First-principles data

With DFT-r2SCAN, we obtain for Sr2Ge (Fm-3m) a modulus of elasticity in shear of 19 GPa and an elastic modulus (E) of 48 GPa.
Calculations on CuCs3O3 (C2/m) with r²SCAN+U yield a heat of formation of -1.14 eV/atom.
With r²SCANh, we obtain for CsRb2Hf3Ge3TaO16 (Cm) a theoretical VBM–CBM gap of 5.37 eV.
With r²SCAN+U, we obtain for BiCoNbO5 (Pbam) a heat of formation of -2.09 eV/atom.
Calculations on W2AlB2 (P4/mbm) with r²SCAN+rVV10 yield a bulk modulus of 308 GPa.
Calculations on TlCu2Se2 (I4/mmm) with r²SCAN with the coupling to phonons yield an electronic specific heat coefficient γ calculated with r2SCAN of 6.49 mJ/(mol K²).
Calculations on ZnSc2B6 (Pbam) with DFT-r2SCAN yield a magnetic moment per atom of 0.00 μB per atom.
With DFT-PBEsol, we obtain for Mg4HfSn(CN2)2N4 (P2/m) a bulk modulus of 147 GPa.